{"formula": "tetragonal Pd3RhSn4Sr2", "sg": "P-4m2, No. 115", "xc": "r2SCAN", "reflectance at a wavelength of 450 nm [%]": 47, "reflectance at a wavelength of 550 nm [%]": 60, "reflectance at a wavelength of 633 nm [%]": 67, "reflectance at a wavelength of 650 nm [%]": 68}
{"formula": "orthorhombic GaRh2Zn5", "sg": "Pbam, No. 55", "xc": "r2SCAN", "reflectance at a wavelength of 450 nm [%]": 40, "reflectance at a wavelength of 550 nm [%]": 42, "reflectance at a wavelength of 633 nm [%]": 57, "reflectance at a wavelength of 650 nm [%]": 60}
{"formula": "tetragonal Fe5Pt", "sg": "P4/mmm, No. 123", "xc": "r2SCAN", "reflectance at a wavelength of 450 nm [%]": 52, "reflectance at a wavelength of 550 nm [%]": 57, "reflectance at a wavelength of 633 nm [%]": 61, "reflectance at a wavelength of 650 nm [%]": 60}
{"formula": "tetragonal Ge3PtSr", "sg": "I4mm, No. 107", "xc": "r2SCAN", "reflectance at a wavelength of 450 nm [%]": 50, "reflectance at a wavelength of 550 nm [%]": 47, "reflectance at a wavelength of 633 nm [%]": 53, "reflectance at a wavelength of 650 nm [%]": 53}